At the DFT (LDA) level, Tl substituting for In in Y5InGa2 in Fmmm (1 in 4) (remark: doubtful: it includes the strain energy of another functional's geometry) shows a substitutional energy of 0.00 eV.
At the HSE12s level, rhombohedral TaTiV₃W in R3m shows a theoretical band gap of 0.00 eV.
According to DFT-HSE06, the monoclinic ordered Cd₀.₅Hg₀.₅Se (010) surface in Cm (thickness t = 6.5 Å) has an electron affinity χ of 4.14 eV.
According to DFT-PBEsol, tetragonal Ti₄CrGa₃ in I4/mmm (remark: without LO-TO splitting) has a highest phonon wavenumber at q = 0 (without LO–TO splitting) of 304 cm⁻¹.
According to DFT-r2SCAN, a neutral silver-on-selenium antisite (AgSe) in tetragonal silver aluminum selenide in P4̄m2 (supercell of 32 atoms) has a theoretical largest energy gap near the Fermi level of 0.676 eV and a theoretical highest occupied to lowest unoccupied eigenvalue gap of 0.324 eV. In the lab, undoped AgAlSe2 (chalcopyrite, I-42d) shows a band gap of 2.55 eV.
According to DFT-HSE06, a neutral Sc vacancy (12-fold site) in Sc3CoIn2 in P4/mmm (24-atom cell) has a spin polarization near the Fermi level of 12.88 %, a net spin magnetic moment per cell of 4.428 μB and a maximum site-projected spin moment of 1.793 μB.
According to DFT-PBEsol, the rhombohedral SrSnS₃ (112̄0) surface in R3̄ (thickness t = 6.8 Å) has a theoretical band gap of 1.39 eV.
At the BEEF-vdW level, a silicon dopant on a phosphorus site (SiP) (site 2 of 2) in trigonal Al₃PSb₂ in P3m1 (site fraction 1/8) shows a substitutional energy of 1.53 eV.
According to DFT (LDA), the (100) surface of W2RuPt in I4/mmm (5.8 Å film) has a N(E) within ~0.2 eV of EF of 1.104 states/eV per atom.
According to PET-OMat-S+D3(BJ) (machine-learned potential), a sulfur dopant on an arsenic site (SAs) in monoclinic B₄P₂AsSb in Cm (site fraction 1/4) has a substitutional energy of 0.58 eV.
At the DFT-r2SCAN level, the rhombohedral Sc₃S₂ (112̄0) surface in R3̄m (thickness t = 5.3 Å) shows a surface energy σ of 1.21 J/m2.
According to DFT-HSE06, the tetragonal Y₅Au₄Al (101) surface in P4/mmm (thickness t = 7.0 Å) has a N(E) within ~0.2 eV of EF of 0.438 states/eV per atom.
At the r²SCAN-L level, a bismuth dopant on an yttrium site (BiY) (next to 5 P and 1 Se) in tetragonal Y₄P₃Se in I4/mmm (site fraction 1/16) (remark: doubtful: it includes the strain energy of another functional's geometry) shows a substitutional energy of 4.46 eV.
At the PBEsol+DMFT level, O substituting for S (site 4 of 5) in Mo2Re2S5Te3 in Pm (1 in 10) shows a maximum dynamically screened moment of a d shell in the paramagnetic state of 0.103 μB and an instantaneous d-shell moment (maximum over sites) of 1.772 μB.
At the PBEsol+SOC level, Mn2FeB2 in P4/mbm shows a magnetic moment per atom of 0.89 μB/atom.
According to DFT-r2SCAN, an ultrathin sheet of monoclinic HfTiSnS₆ in Cm (1 monolayer) (remark: doubtful: it includes the strain energy of another functional's geometry) has a ΔEf of -1.22 eV/atom.